Simulation summary

ordered Sn<sub>0.25</sub>Si<sub>0.25</sub>Ge<sub>0.5</sub> [P-4m2, no. 115]; DFT (LDA) (remark: doubtful: it includes the strain energy of another functional's geometry); alloy formation enthalpy from the F-43m parent compounds SiGe and SnGe 39.03 meV atom⁻¹
ordered Sn<sub>0.125</sub>Si<sub>0.375</sub>Ge<sub>0.5</sub> [P-43m, no. 215]; PBE+SOC (remark: doubtful: it includes the strain energy of another functional's geometry); alloy formation enthalpy from the F-43m parent compounds SiGe and SnGe 40.29 meV atom⁻¹